Simulation summary

Q: What does HSE06 hybrid DFT give for an O vacancy with added 2 H near the interface of monoclinic HfO2(001) on amorphous SiO2 (6.2 Å into the amorphous SiO2 from interface 1) (remark: one site in one model)?
A: The net magnetic moment (spin only) in charge state 0 is 0.00 μB.

Task: estimate the HSE06 hybrid DFT result for V on Si's site near the interface of SiO2 on the polar faces of 4H-SiC (1.3 Å into the 4H-SiC from interface 2, the C face, (000-1), of 4H-SiC against SiO2, at a site bonded to 4 C) (remark: one site in one model).
Answer: net magnetic moment (spin only) in charge state -1 2 μB, length of the shortest bond formed by the V atom, with C, charge state -1 2.001 Å, IAO charge of the V atom, charge state -1 1.06 e and largest Hirshfeld-projected spin on any one atom, an V atom, charge state -1 1.78 μB